First-principles data

ordered Mg0.75Cd0.25Te [P-43m], gallium replacing magnesium, alloy with an ordered atomic arrangement by HSE06 (remark: spin-orbit coupling matters here, and is left out; a charge may not be stable; the host's gap may be too narrow; this method missed its lab check) => trap level E_t − E_v (1+/0) 2.14 eV, trap depth E_c − E_t (1+/0) 0.62 eV, trap level E_t − E_v (0/1-) 2.17 eV, trap depth E_c − E_t (0/1-) 0.59 eV
bare Si(111), with adatoms and rest atoms (2×2), surface Si atom (bonded to 3 Si, and to C of the adsorbate; 0.2 Å above the adsorbate-free surface's top heavy atom) beside reacted GaMe3 (split into C2H6Ga (on Si) and CH3 (on Si)), coverage 0.65 per nm² by r2SCAN on r2SCAN+rVV10 geometries (remark: the real surface's full reconstruction is left out; other products may be lower) => atoms-in-molecules (AIM) charge on Si in the ground state 0.78 e, Bader atomic charge q(Si) in the core-hole final state, hole charge counted -0.34 e
alpha-quartz silica [P3_221], iridium interstitial, charge 0, spin 1/2, about C1 symmetry, nucleus: Si with 4 O at 1.61 to 1.63 Å, 2.67 Å from the atom with the most spin by HSE06 (remark: the isotropic part lacks core polarization) => ²⁹Si A-tensor principal component of least magnitude -2.68 MHz, ²⁹Si hyperfine parameter A_2 (principal values ordered by magnitude) -3.35 MHz, largest-magnitude principal component of A(²⁹Si) -4.89 MHz
GaSb (gallium antimonide) [F-43m], under uniaxial tension along [111], all other stress components relaxed by r2SCAN (remark: not checked against measurements; in r2SCAN an instability sets in before the peak) => engineering tensile strain at peak stress 16 %